Simulation summary

Task: estimate the HSE06 hybrid DFT result for a neutral Li interstitial defect in monoclinic Pb2SrO2Cl2 (space group C2/m) (28-atom cell, from the pure elements) (remark: doubtful: it includes the strain energy of another functional's geometry).
Answer: formation energy E_f 0.0 eV

Q: What does r²SCAN+D3(BJ)-ATM give for a neutral As vacancy (4-fold site) in tetragonal Ag4Ba2SbAs3 (space group P-4m2) (30-atom cell, from the pure elements) (remark: doubtful: it includes the strain energy of another functional's geometry)?
A: The formation energy E_f is 0.4 eV.

Task: estimate the MACE-MPA-0 (machine-learned potential) result for neutral antisite Mn on the Rh sublattice in tetragonal Rh2MnTi (space group P4/mmm) (32-atom cell, from the pure elements).
Answer: formation energy E_f 1.1 eV

Q: What does HSE06 hybrid DFT give for a neutral Sb vacancy in hexagonal Pb3La5Sb (space group P6_3/mcm) (36-atom cell, from the pure elements) (remark: doubtful: it includes the strain energy of another functional's geometry)?
A: The formation energy E_f is 2.2 eV.

Q: What does PET-MAD-S 1.6 (machine-learned potential) give for neutral antisite Zr on the Ag sublattice in tetragonal AgAuZr2 (space group P4mm) (32-atom cell, from the pure elements)?
A: The formation energy E_f is 0.8 eV.

Q: What does HSE06 hybrid DFT give for a neutral B vacancy (7-fold site) in monoclinic VB3 (space group C2/m) (24-atom cell, V-rich) (remark: doubtful: it includes the strain energy of another functional's geometry)?
A: The formation energy E_f is 2.2 eV.

Q: What does DFT-LDA give for a neutral Hg vacancy in orthorhombic ZnHgTe2 (space group Pna2_1) (32-atom cell, from the pure elements) (remark: doubtful: it includes the strain energy of another functional's geometry)?
A: The formation energy E_f is 2.1 eV.

Q: What does r2SCAN meta-GGA give for neutral antisite Nb on the Mo sublattice (site 1 of 6) in orthorhombic Al4Mo11Nb (space group Amm2) (32-atom cell, from the pure elements)?
A: The formation energy E_f is -0.1 eV.